{"compound": "indium gallium oxide (amorphous, 1 In per 5 Ga)", "system": "Ga atom (bonded to 5 O; 2.59 Å from the defect) at interstitial H (charge +1; as a hydroxyl; nearest metals Ga at 2.5 Å, In at 2.6 Å, Ga at 2.6 Å, In at 2.6 Å and Ga at 2.7 Å)", "method": "r2SCAN meta-GGA", "remark": "such values missed their lab check; a learned potential made the glass", "⁷¹Ga quadrupole coupling constant (C_Q) [MHz]": 9.3, "quadrupolar asymmetry parameter ηQ": 0.86}